| formula | space group | system | theory | remark | result |
|---|---|---|---|---|---|
| Sn4Ge3C | P-43m | +2.4% uniaxial strain along [111] | DFT (r2SCAN) | doubtful | mean density of states in a window of roughly ±0.2 eV centred on EF 0.093 states/eV per atom |
| Pb5Si3 | P3m1 | at 2 GPa | DFT (r2SCAN) | - | mean density of states in a window of roughly ±0.2 eV centred on EF 0.414 states/eV per atom |
| Nb3N2 | R-3m | - | DFT (LDA) | - | mean density of states in a window of roughly ±0.2 eV centred on EF 0.448 states/eV per atom |
| NiPdCoFe | Pmmm | -3% isotropic strain within the (100) plane | DFT-PBEsol | - | mean density of states in a window of roughly ±0.2 eV centred on EF 0.785 states/eV per atom; spin polarisation in the vicinity of the Fermi level -61.03 %; maximum site-projected spin moment 2.836 μ_B; elastic strain energy 20.32 meV per atom; mean in-plane stress σ∥ (positive = tensile) -9.578 GPa |
| VWSe4 | P-6m2 | - | DFT-PBE | - | mean density of states in a window of roughly ±0.2 eV centred on EF 0.227 states/eV per atom; spin polarisation in the vicinity of the Fermi level -39.39 %; maximum site-projected spin moment 1.210 μ_B |
| body-centered cubic Ag | - | - | SCAN | doubtful | mean density of states in a window of roughly ±0.2 eV centred on EF 0.268 states/eV per atom |
| ReMoS4 | Cm | - | DFT (LDA) | - | mean density of states in a window of roughly ±0.2 eV centred on EF 0.414 states/eV per atom |
| ReSnS4 | - | atomically thin sheet | DFT-PBEsol | doubtful | mean density of states in a window of roughly ±0.2 eV centred on EF 0.174 states/eV per atom |
| W3Mo3PtAg | Pmmm | - | DFT (r2SCAN) | - | mean density of states in a window of roughly ±0.2 eV centred on EF 0.622 states/eV per atom; G_Hill 111.9 GPa; Young's modulus (Voigt–Reuss–Hill average) 295.5 GPa; Voigt-Reuss-Hill Poisson ratio ν_VRH 0.321; longitudinal wave velocity of the polycrystalline aggregate 5.286 km s⁻¹; transverse acoustic velocity vT in polycrystalline form 2.715 km s⁻¹ |
| L10 GaTi | - | - | DFT-PBE | - | mean density of states in a window of roughly ±0.2 eV centred on EF 0.730 states/eV per atom; mean carrier speed at the Fermi energy 4.148 10⁵ m/s |
| Ni2GeTi | Pmmn | - | DFT-PBEsol | - | mean density of states in a window of roughly ±0.2 eV centred on EF 0.525 states/eV per atom |
| ordered TiTaSi1.5Ge0.5 | Pmm2 | - | rev-vdW-DF2 | - | mean density of states in a window of roughly ±0.2 eV centred on EF 0.456 states/eV per atom |